Calculated properties

When In_Si (site 3 of 3) in Mg9Si5 [P63/m, hexagonal] (1/10 substitution) is calculated with rSCAN, the mean density of states in a window of roughly ±0.4 eV centred on E_F is 0.157 states/eV per atom.

When a (010)-oriented surface of CdPb2S2Se [P1, triclinic] (slab thickness = 8.4 Å) is calculated with HSE06 hybrid DFT, the average nearest-neighbour interatomic distance is 2.678 Å, the slab thickness between the outermost nuclei is 7.314 Å and the shortest interatomic distance d_min is 2.581 Å.

We ran mTASK on a two-dimensional crystal of Bi3Sb3S2Te7 [P1, triclinic] (2L) and found that its computed smallest valence-to-conduction band gap at the same k-point is 1.066 eV.

We ran PET-OMAD-S (machine-learned potential) on Bi3Mg4K2Rb2Sb [I4mm, tetragonal] and found that its E_form is -0.52 eV/atom.

When Fr2Sb2As [Fmmm, orthorhombic] is calculated with DFT (PBEsol), the ΔE_mix vs. Fmmm Fr2Sb3 and Fmmm Fr2As3 is 16.99 meV atom⁻¹.

We ran r2SCAN meta-GGA on a neutral vanadium antisite on the Cu site in CuIr9V2 [P4/mmm, tetragonal] (calculated in a cell of 48 atoms) and found that its mean density of states in a window of roughly ±0.4 eV centred on E_F is 0.716 states/eV per atom.

When GaAl2Hf [F222, orthorhombic] is calculated with AM05, the reflectance (589 nm) is 52.92 %, the refractive index at 589 nm is 5.260, the refractive index at 193 nm is 0.913 and the extinction coefficient κ (λ = 193 nm) is 2.805.

When Ca6SO2Cl6 [P-31m, trigonal] is calculated with MACE-MPA-0+D3(BJ) (machine-learned potential), the atomic volume is 22.3 Å³ per atom.

We ran PBEsol+SOC on P_O (site 2 of 3) in SO3 (sulfuric anhydride) [P21/c, monoclinic] (1/24 substitution) and found that its total magnetic moment per cell is 1.001 μB, its highest spin moment of any atom is 0.390 μB and its highest atom-resolved orbital moment m_L in absolute value is 0.002 μB.

We ran r2SCAN meta-GGA on Ni2AlSi3 [C2221] and found that its crystallographic density D_x is 4.898 g cm⁻³, its average nearest-neighbour interatomic distance is 2.375 Å, its length of lattice vector a is 5.461 Å, its b-axis lattice constant is 10.38 Å, its cell length c is 5.470 Å and its average distance between Si and its 4 nearest neighbours is 2.387 Å.

We ran HSE12s on As_P in Fe2SrP4 [I4/mmm, tetragonal] (1/16 substitution) (remark: doubtful: the cells may differ in a second way, such as a distortion that only some of them made, so their differences needn't come from the stated change) and found that its mean density of states in a window of roughly ±0.4 eV centred on E_F is 0.215 states/eV per atom.

We ran HSE06 hybrid DFT on Cu3Ca3P2Sb [P-62m, hexagonal] and found that its computed energy gap is 0.25 eV.

We ran HSE06 hybrid DFT on a (110)-oriented surface of BiRu2Sc [Fm-3m, cubic] (slab thickness = 6.8 Å) (remark: doubtful: it includes the strain energy of another functional's geometry) and found that its surface formation energy is 1.81 J m-2.

As measured, Lu2O3 (Ia-3) has an electron affinity of 2 eV. We ran r2SCAN meta-GGA on the (0001) surface of Lu2O3 [R-3c] (9.8 Å film) and found that its electron affinity χ is 1.03 eV.

We ran optB88-vdW on neutral Sc_i in Sc6As5Se [C2/m, monoclinic] (supercell size: 36 atoms, reference: pure elements) (remark: doubtful: it includes the strain energy of another functional's geometry) and found that its E_form is 4.08 eV.

When a (010)-oriented surface of CdAg2SiSeTe3 [Cm, monoclinic] (slab thickness = 4.4 Å) is calculated with HSE06 hybrid DFT, the computed energy gap is 2.52 eV.

When Pb substituting for Al in Ru2CoCu4Al [R3m] (1 in 4) is calculated with r2SCAN meta-GGA, the length of lattice vector a is 4.152 Å, the cell length c is 20.45 Å, the mean distance between the dopant and its 14 nearest neighbours is 2.805 Å and the atomic volume change ΔΩ/Ω_0 is 2.715 %.

We ran r2SCAN meta-GGA on Al6CuNi3Pt2 [Cm, monoclinic] and found that its mean density of states in a window of roughly ±0.4 eV centred on E_F is 0.300 states/eV per atom.

We ran HSE03 on a (10-10)-oriented surface of Ni3Sr2 [P-3m1, trigonal] (slab thickness = 7.0 Å) and found that its net spin moment is 0.41 μ_B/atom.

We ran HSE06 hybrid DFT on the (001) surface of ReAl12 [Im-3] (11.2 Å film) (remark: doubtful: it includes the strain energy of another functional's geometry) and found that its surface formation energy is 1.35 J m-2.

When neutral V_Se (site 3 of 4) in Zr2Hf3S6Se4 [P3m1, trigonal] (calculated in a cell of 45 atoms) is calculated with HLE16, the total magnetic moment per cell is 1.998 μB and the highest spin moment of any atom is 0.552 μB.

When Sn3TiS6Te2 [P3m1, trigonal] is calculated with r2SCAN+D3(BJ), the mean density of states in a window of roughly ±0.4 eV centred on E_F is 0.256 states/eV per atom.

We ran DFT (PBEsol) on the (001) surface of CaIn2Ir4Ge4 [I-42m] (13.1 Å film) and found that its WF is 4.93 eV.

When Hf4MgN5 [I4/m, tetragonal] is calculated with PET-OMat-S (machine-learned potential), the Voigt–Reuss–Hill shear modulus is 163.0 GPa, the isotropic Young's modulus in the Voigt–Reuss–Hill (VRH) scheme is 398.1 GPa, the elastic stiffness coefficient c11 is 472.2 GPa, the elastic stiffness coefficient c12 is 124.5 GPa, the elastic stiffness coefficient c13 is 108.0 GPa and the elastic stiffness coefficient c33 is 518.9 GPa.